Calculated properties

LDA run on 6H-SiC (P63mc, No. 186), P63mc configuration 2 prior to optimization (remark: doubtful: it includes the strain energy of another functional's geometry) finished: energy relative to the P3m1 structure = -0.11 meV/atom